Simulation summary

Compound  Symmetry  Case  Method  HSE06 minimum direct CB1–CB2 splitting near the CBM [eV]  Smallest HSE06 direct gap between the first and second conduction bands near the band edge (up to 5 eV) [eV]
orthorhombic Br1 N1 Si1  Pca2$_{1}$, no. 29  carriers: electrons  HSE  0.42  0.42